Fe6Pd12Cu [R-3]; r²SCAN + spin-orbit coupling; Fe orbital magnetic moment (spin quantization axis along c) 0.052 μ_B; m_orb(Fe) for M ∥ a 0.061 μ_B
MnAl2Se2S2 [C2]; r²SCAN + spin-orbit coupling; Mn orbital moment for magnetization along [1 0.58 0.23] 0.009 μ_B; Mn orbital moment for magnetization along [1 −0.92 −0.20] 0.009 μ_B